Calculated properties

At the B3LYP-D4/C-PCM with 12 explicit outer waters level, the aqueous [Zr(C6H4NO2)(OH)3(H2O)] complex (octahedral, singlet, ligand bound by 1 carboxyl O and 1 ring N; ligand, in any protonation state: picolinate) shows a mean bond length from Zr to the ligand's carboxyl O of 2.186 Å, a mean bond length from Zr to the ligand's ring N of 2.403 Å, a mean bond length from Zr to hydroxide of 2.010 Å, a mean bond length from Zr to water of 2.294 Å, a number of hydrogen bonds donated to the outer waters of 5 and a number of hydrogen bonds accepted from the outer waters of 5.